DFT results

Calculations on an F atom (bonded to H, and to Al of the surface) of intact adsorbed HF on AlN(0001) surface with three F atoms per four surface Al atoms (adsorbed at an areal density of 1.00/nm²) with r2SCAN on r2SCAN+rVV10 geometries (remark: the slab has an unscreened polarization field; partly dissociated, with a bond stretched by over 18%; a bond of the surface opens) yield a Bader effective charge of fluorine in the ground state of -0.81 e, a Bader atomic charge q(F) in the core-hole final state, hole charge counted of -0.01 e and an adsorbate Bader electron gain in the core-hole state (overstates charge transfer) of 0.19.